Simulation summary

Compound & Space group & Case & Functional & Result & experiment \\
\hline
Mg₂SnSiN₄ & No. 82 & C dopant on a N site (CN), 1 in 20 & BLYP & net spin moment of the cell 1 μB; largest spin moment on one atom 0.547 μB & - \\
anatase-type ZrO2 & I41/amd & (001) surface, 8.0 Å film & rigid-ion Morse (force field) & surface energy 1.69 J/m² & ZrO2 (amorphous): mean surface energy = 0.7 J/m² (surface enthalpy, derived from experimental data) \\